DFT results

NbN (P-6m2, No. 187), substitutional platinum impurity at the niobium site, rich limits set by the pure elements or spontaneous vacancies, ignoring other compounds
functional: r2SCAN
remark: not checked against measurements
solution energy (Nb-rich, Pt from bulk Pt): 4.78 eV
solution energy (N-rich, Pt from bulk Pt): 2.12 eV

IrSi (Pnma, No. 62), substitutional rhenium impurity at the iridium site
functional: optB86b-vdW on r²SCAN geometries
remark: not checked against measurements
solution energy (against bulk Re and bulk Ir): 1.40 eV

one excess Ir atom in hydrogenated a-SiCN at 21 at.% H, charge -1, Fermi level at mid-gap, mean over cells' lowest sites
functional: r2SCAN
remark: not checked against measurements; the glass is a bond-switching model; the guest binds to a flaw of the glass in some cells; the glass settled further in some cells
solution energy (against bulk Ir): 0.05 eV
solution energy (against a free Ir atom): -7.05 eV

TiSi$_2$ (Cmcm, No. 63), substitutional molybdenum impurity at the titanium site
functional: r2SCAN
remark: not checked against measurements
solution energy (against bulk Mo and bulk Ti): 1.33 eV

Mo$_3$Si (Pm-3n, No. 223), substitutional gold impurity at the silicon site
functional: r2SCAN
remark: not checked against measurements
solution energy (against bulk Au and bulk Si): 1.99 eV

an extra Ir atom in amorphous silicon oxycarbide with 9% C and no H, charge +2, Fermi level at mid-gap, mean over cells' lowest sites
functional: r²SCAN+rVV10 on r²SCAN geometries
remark: not checked against measurements; the glass is a bond-switching model
solution energy (against bulk Ir): 5.91 eV
solution energy (against a free Ir atom): -1.66 eV

WN (Pm-3m), He trapped at a vacancy of W, He next to 4 N, including the vacancy's formation, He taken from He gas, removed W referred to the pure element
functional: PBEsol on rescaled r²SCAN geometries
remark: not checked against measurements
solution energy (without zero-point energy): 5.74 eV
solution energy (with zero-point energy from r2SCAN): 5.85 eV

IrO$_2$ (P4$_2$/mnm, No. 136), substitutional molybdenum impurity at the iridium site, rich limits set by the pure elements or spontaneous vacancies, ignoring other compounds
functional: optB86b-vdW on r²SCAN geometries
remark: not checked against measurements
solution energy (Ir-rich, Mo from bulk Mo): -3.14 eV
solution energy (O-rich, Mo from bulk Mo): -5.97 eV

amorphous Pd$_{80}$Si$_{20}$ with one added Ta atom, relaxed from the largest voids, mean over sites
functional: r2SCAN
remark: not checked against measurements; a learned potential made the glass
solution energy (against bulk Ta): -0.27 eV

Mo$_2$C (Pbcn, No. 60), substitutional scandium impurity at the molybdenum site, rich limits set by the pure elements or spontaneous vacancies, ignoring other compounds
functional: RPBE on r²SCAN geometries
remark: not checked against measurements
solution energy (Mo-rich, Sc from bulk Sc): -0.80 eV
solution energy (C-rich, Sc from bulk Sc): -1.08 eV

amorphous SrTiO$_3$ with one added Mo atom, charge +3, Fermi level at mid-gap, mean over cells' lowest sites
functional: PBEsol on r²SCAN geometries
remark: not checked against measurements; a learned potential made the glass; this method may prefer other sites
solution energy (against bulk Mo): 0.14 eV
solution energy (against a free Mo atom): -6.98 eV

Ni$_3$Al (Pm-3m, No. 221), nitrogen trapped by the aluminum vacancy, N next to 5 Ni, one Ni atom moved from its own site to a site of Al, including the vacancy's formation, N taken from N2 gas, removed Al referred to the pure element
functional: RPBE on rescaled r²SCAN geometries
remark: not checked against measurements; run without spin, though r2SCAN would give the crystal moments
solution energy (without zero-point energy): 3.27 eV
solution energy (with zero-point energy from r2SCAN): 3.32 eV

a-TiSi$_2$O$_6$, one Cl2 molecule, at one cell's lowest site, centred 2.98 Å from the nearest atom of the undisturbed glass, closest contact Cl to O 3.22 Å
functional: PBE0-D3(BJ) on r²SCAN+rVV10 geometries
remark: not checked against measurements; a learned potential made the glass; bonds of the glass change; for the intact gas, which may also react with the glass
solution energy (from the free gas, negative if bound): -0.52 eV

a-La$_2$Si$_2$O$_7$, one H2 molecule, at one cell's lowest site, centred 2.95 Å from the nearest atom of the undisturbed glass, closest contact H to O 2.68 Å
functional: rev-vdW-DF2 on r²SCAN+rVV10 geometries
remark: not checked against measurements; a learned potential made the glass
solution energy (from the free gas, negative if bound): -0.21 eV

amorphous Si$_2$N$_2$O with one added Sn atom, charge +2, Fermi level at mid-gap, mean over cells' lowest sites
functional: HSE06 on r²SCAN geometries
remark: not checked against measurements; a learned potential made the glass; the guest binds to a flaw of the glass in some cells
solution energy (against a free Sn atom): -0.32 eV

Ta$_4$N$_5$ (I4/m, No. 87), substitutional tin impurity at the nitrogen site, the lowest of the inequivalent sites
functional: PBEsol on r²SCAN geometries
remark: not checked against measurements
solution energy (against bulk Sn and N2): 6.93 eV